Cr₅C₂Se [P1̄] by r²SCAN -> total magnetic moment per atom 0.00 Bohr magnetons per atom
Y₂NbS₅ [R3̄m] by r2SCAN+rVV10 (remark: the magnetic order is undecided) -> total magnetic moment per atom 0.12 Bohr magnetons per atom